First-principles data

1. Hf2Au6In in C2/m: r2SCAN DOS at the Fermi level (SOC included) 0.24 per eV per atom
2. SrMgIn6 in P4/mmm: r2SCAN Sr 4d contribution to N(EF) in states per eV per Sr atom 0.31, In 5s contribution to N(EF) in states per eV per In atom 0.097, In 5p contribution to N(EF) in states per eV per In atom 0.28
3. MgHfAgAu in F-43m: r2SCAN DOS at the Fermi level (SOC included) 0.44 per eV per atom
4. Fe(SO4)2 in R3: r2SCAN+U net magnetization 0.24 Bohr magnetons per atom
5. Hf8C3N3S2 in P-3m1: r2SCAN volume per atom 13.3 Å^3/atom
6. rutile-type zirconium oxide in P42/mnm: r2SCAN shifted to the HSE06 gap ordinary-ray index of refraction at a wavelength of 589 nm 2.07, n (E ∥ c, λ = 589 nm) 2.18; vs experiment: ZrO2 (phase not stated): refractive index 2.1585 (single crystal, at 589.3 nm), refractive index 2.13
7. K3NaNp2O6 in C2/c: r2SCAN+U spontaneous magnetization 0.35 T
8. C10H20MoN2O2 in P-1: r2SCAN+rVV10 mean atoms-in-molecules (AIM) basin volume for N 11.9 Å³, mean atoms-in-molecules (AIM) basin volume for H 6.6 Å³, mean atoms-in-molecules (AIM) basin volume for Mo 14.5 Å³, mean atoms-in-molecules (AIM) basin volume for C 8.2 Å³, mean atoms-in-molecules (AIM) basin volume for O 15.5 Å³
9. KNa2InF6 in R3: r2SCAN calculated minimum direct band gap 6.14 eV
10. Sc5Mg2Ir2Au in P4/mbm: r2SCAN plasma frequency 2.55 eV, Fermi-surface rms average of vF 2.39 ×10⁵ m/s, electrical resistivity times electron MFP 20.4 ×10⁻¹⁶ Ω m², smallest intraband plasma frequency 2.03 eV, ħω_p (max) 3.35 eV, figure of merit ρλ along the optimal transport axis 13.9 ×10⁻¹⁶ Ω m²
11. Ca3Pd7Ge4 in C2/m: r2SCAN (ρλ)_max (worst transport axis) 28.1 ×10⁻¹⁶ Ω m²
12. AgCrF5 in C2/m: r2SCAN+U electron effective mass along the b axis 0.81 m0, me* (4° from [100]) 2.9 m0, effective mass of electrons at an angle of 4° to the normal of the ab plane 40 m0
13. Mg2Rh2Ga3 in C2/m: r2SCAN plasma frequency 4.63 eV, Fermi-surface rms average of vF 6.61 ×10⁵ m/s, electrical resistivity times electron MFP 16.0 ×10⁻¹⁶ Ω m², smallest intraband plasma frequency 3.53 eV, ħω_p (max) 5.17 eV, figure of merit ρλ along the optimal transport axis 13.2 ×10⁻¹⁶ Ω m²
14. Mn5FeCo4 in P4/mmm: r2SCAN nearest-neighbour bond length d(Mn–Co) 2.44 Å, nearest-neighbour bond length d(Mn–Fe) 2.54 Å
15. InMoS2 in P63/mmc: r2SCAN+rVV10 mean atoms-in-molecules (AIM) basin volume for In 26.3 Å³, mean atoms-in-molecules (AIM) basin volume for Mo 12.6 Å³, mean atoms-in-molecules (AIM) basin volume for S 20.4 Å³
16. Cd4ZnO5 in I4: r2SCAN bulk modulus 145 GPa